Calculations on hexagonal NaCaYF6 (P-6) with HSE06 yield a calculated band-gap energy of 9.88 eV.

Calculations on cubic CsCoO2 (Fd-3m) with r2SCAN+rVV10 yield an average volume per atom of 18.2 Å³ per atom.

Calculations on orthorhombic caesium metaphosphate (C2221) with r2SCAN yield a density of 3.65 g/cm3, an energy relative to competing phases of 22 meV per atom and an E_coh of 4.95 eV atom⁻¹.

With r2SCAN+rVV10, we obtain for hexagonal KAgTe (P-6m2) a density of 4.83 g/cm3 and an E_coh of 2.92 eV atom⁻¹.

With r2SCAN, we obtain for monoclinic Mg3TiCo4Ge4 (Pm) a density of 6.19 g/cm3, an energy relative to competing phases of 61 meV per atom, an E_coh of 3.95 eV atom⁻¹ and a Fermi-level density of states of 0.48 per eV per atom.

With r2SCAN+U, we obtain for hexagonal Rb2Ti3F14 (P-6) a magnetic moment of 0.00 μB/atom.

With HSE06, we obtain for orthorhombic NbVNi2B2 (Pmn21) a calculated band-gap energy of 0.00 eV.

Calculations on cubic CuV2O4 (Fd-3m) (double counting: following, kelvin: 600) with PBEsol+DMFT at 600 K, paramagnetic yield a DMFT-calculated electronic gap of the paramagnet of 0.0 eV, a DMFT mass enhancement 1/Z of 3.7, a Sommerfeld constant per formula unit calculated within DMFT of 162.4 mJ/(mol K²), a maximum single-axis long-lived local moment of the paramagnetic phase from DMFT of 1.3 μB and a largest instantaneous local magnetic moment along one axis from DMFT of 1.75 μB.